{"compound": "Sr2HfLaO6", "space_group": "Fm-3m, cubic", "method": "PBE", "remark": "doubtful: it includes the strain energy of another functional's geometry", "formation energy per atom [eV atom⁻¹]": -2.86}
{"compound": "Hg5S3Se2", "space_group": "R3m", "method": "PET-MAD-S 1.6 (machine-learned potential)", "formation energy per atom [eV atom⁻¹]": -0.23}
{"compound": "RuNiGeSi", "space_group": "Pmn2_1, orthorhombic", "method": "MS2", "remark": "doubtful: it includes the strain energy of another functional's geometry", "formation energy per atom [eV atom⁻¹]": -0.41}
{"compound": "WPI", "space_group": "P-6m2, hexagonal", "method": "LDA", "formation energy per atom [eV atom⁻¹]": 0.11}
{"compound": "Lu2FeCoC2", "space_group": "Pmmm, orthorhombic", "method": "PBEsol", "formation energy per atom [eV atom⁻¹]": -0.34}
{"compound": "MnNi2Si", "space_group": "Pm-3m", "method": "PET-OMat-S (machine-learned potential)", "remark": "not the ground state", "formation energy per atom [eV atom⁻¹]": -0.31}
{"compound": "Mo2SeTe3", "space_group": "P2_1/m, monoclinic", "method": "r²SCAN+D3(BJ)", "formation energy per atom [eV atom⁻¹]": -0.39}
{"compound": "Pb6C5Ge", "space_group": "R3, rhombohedral", "method": "PBEsol", "formation energy per atom [eV atom⁻¹]": 1.33}
{"compound": "ScAlO3", "space_group": "R3m, rhombohedral", "method": "r2SCAN", "formation energy per atom [eV atom⁻¹]": -3.58}
{"compound": "MgLaScO4", "space_group": "I4mm, tetragonal", "method": "LDA", "formation energy per atom [eV atom⁻¹]": -3.37}
{"compound": "FeTe2", "space_group": "P6_3/mmc, hexagonal", "method": "rev-vdW-DF2", "formation energy per atom [eV atom⁻¹]": -0.04, "observed": "FeTe2 (Pnnm): formation enthalpy -17.2 kcal/mol (298 K)"}
{"compound": "Ag3Cu2In", "space_group": "P-6m2, hexagonal", "method": "PET-OMat-S (machine-learned potential)", "formation energy per atom [eV atom⁻¹]": 0.13}
{"compound": "CsAsI4", "space_group": "Cmmm", "method": "SCAN", "remark": "doubtful: it includes the strain energy of another functional's geometry", "formation energy per atom [eV atom⁻¹]": -0.78}
{"compound": "Mg2GeSiO6", "space_group": "R3, rhombohedral", "method": "PBE", "formation energy per atom [eV atom⁻¹]": -2.32}
{"compound": "spinel Ga2ZnO4", "space_group": "Fd-3m", "method": "PBE", "formation energy per atom [eV atom⁻¹]": -1.77}
{"compound": "PbSi11", "space_group": "P3m1", "method": "rVV10", "remark": "doubtful: it includes the strain energy of another functional's geometry", "formation energy per atom [eV atom⁻¹]": 0.16}